Simulation summary

[DFT-LDA] CsCl-type CsAu, at 2 GPa: hole mass (harmonic mean over directions) = 0.135 m_e
[RPBE] MgTa2O6 (magnesium tantalum oxide) (P42/mnm): hole mass (harmonic mean over directions) = 1.877 m_e
[WC] Cu2ScAlO4 (copper scandium aluminum oxide) (P-3m1) (remark: doubtful): hole mass (harmonic mean over directions) = 1.476 m_e
[DFT (PBEsol)] ordered AlSb0.75As0.25 (P-43m): hole mass (harmonic mean over directions) = 0.175 m_e
[DFT (PBEsol)] pyrochlore Lu2Zr2O7 (Fd-3m): hole mass (harmonic mean over directions) = 1.216 m_e, shear modulus (Hill average) = 91.66 GPa, Young's modulus (Hill average) = 234.9 GPa, elastic constant C11 = 320.3 GPa, elastic constant C12 = 108.4 GPa
[r2SCAN meta-GGA] KSbS2 (R-3m) (remark: doubtful): hole mass (harmonic mean over directions) = 1.253 m_e
[r2SCAN meta-GGA] Al2Zr2O7 (aluminum zirconium oxide) (C2/m): hole mass (harmonic mean over directions) = 1.654 m_e
[optB88-vdW] Rb2PtC2 (rubidium platinum carbide) (P-3m1) (remark: doubtful): hole mass (harmonic mean over directions) = 0.494 m_e
[DFT-LDA] ordered AlSe0.75S0.25 (P3m1): hole mass (harmonic mean over directions) = 0.423 m_e
[PBE+D3] Sn3GeSi2N8 (Pm), -1.2% biaxial strain in the (001) plane (remark: doubtful): hole mass (harmonic mean over directions) = 1.807 m_e
[r2SCAN meta-GGA] MoBr6 (molybdenum bromide) (Im-3m): hole mass (harmonic mean over directions) = 2.436 m_e
[WC] ScGaN2 (P3m1), +3% biaxial strain in the (11-20) plane (remark: doubtful): hole mass (harmonic mean over directions) = 0.958 m_e
[rSCAN] Ge5SiN8 (R-3m), -3.6% uniaxial strain along [1-100], other dimensions held (remark: doubtful): hole mass (harmonic mean over directions) = 0.984 m_e
[DFT (PBEsol)] CSi3O8 (C2/m): hole mass (harmonic mean over directions) = 1.485 m_e
[DFT (PBE)] GaNbC2 (R3m) (remark: doubtful): hole mass (harmonic mean over directions) = 0.709 m_e
[PBEsol+D3] In3GaSe4 (P3m1) (remark: doubtful: the gap is so narrow that the bands may be inverted): hole mass (harmonic mean over directions) = 0.096 m_e